Q: What does transition-state theory on rev-vdW-DF2//r2SCAN+rVV10 give for isopropoxodimethylaluminium adsorbed on a full inhibitor layer of butanethiol (bound by BuSH → C4H9S* + ½ H2; 6.1 per nm²) on bare W(110) (1.48 nm² cell, gas at 10 Pa) (remark: not checked against measurements; with estimated vibrations)?
A: The log10 of the equilibrium site occupancy (fraction of sites) by the intact molecule at 250 °C, neglecting reactions is -11.2.

Task: estimate the rev-vdW-DF2//r2SCAN+rVV10 result for the reaction Hf(NMe2)4 → C8H23HfN4* + H* (by C-H scission; Hf(NMe2)4 = tetrakis(dimethylamido)hafnium) at a full inhibitor layer of butyl(dimethylamino)dimethylsilane (bound by SiMe2(nBu)(NMe2) → SiC8H20N* + ½ H2; 1.9 per nm²), less one molecule per cell, on clean Ru(0001) (1.57 nm² supercell) (remark: not checked against measurements; a higher saddle may lie on the way; an unconfirmed saddle; the inhibitors move aside, over an unknown barrier).
Answer: energy of the transition state with respect to the separated reactants -1.51 eV, Ea from the adsorbed state 0.25 eV and inhibitor-induced shift in transition-state energy (inhibited minus uninhibited surface, each at its best site) 1.32 eV

Task: estimate the rev-vdW-DF2//r2SCAN+rVV10 result for the reaction O-H* + HfCp(NMe2)3 → O-Hf(C5H5)(NMe2)2* + HNMe2 (HfCp(NMe2)3 = (cyclopentadienyl)tris(dimethylamido)hafnium) at a full inhibitor layer of 1-hexyne (bound by BuCCH + OH* → C6H9* + H2O; 5.0 per nm²), less one molecule per cell, on OH-terminated amorphous HfO2 (6.7 OH nm⁻²) (1.19 nm² supercell) (remark: not checked against measurements; from a constrained structure, not a true saddle; one patch of a glass that a learned potential made).
Answer: energy of the transition state with respect to the separated reactants 3.06 eV, Ea from the adsorbed state 3.75 eV and inhibitor-induced shift in transition-state energy (inhibited minus uninhibited surface, each at its best site) 4.46 eV

Task: estimate the transition-state theory on r2SCAN+rVV10 result for the reaction Ru(EtCp)(dmpd) → C14H19Ru* + H* (by C-H scission; Ru(EtCp)(dmpd) = (2,4-dimethylpentadienyl)(ethylcyclopentadienyl)ruthenium) at a full inhibitor layer of aniline (bound by aniline → C6H6N* + ½ H2; 5.4 per nm²), less one molecule per cell, on bare Cu(111) (1.48 nm² cell, gas at 10 Pa) (remark: not checked against measurements; a structure isn't fully relaxed; a surface atom is drawn up, over an unknown barrier; from a constrained structure, not a true saddle; with estimated vibrations).
Answer: Arrhenius parameter Ea for the rate constant from the adsorbed state at 250 °C 3.19 eV, log10 of the first-order pre-exponential factor for reaction of the adsorbed species in s⁻¹ at 250 °C 14.1, log10(k/s⁻¹) from the adsorbed state at 250 °C -16.6 and log10 of the probability of reaction per gas-surface collision at 250 °C -30.8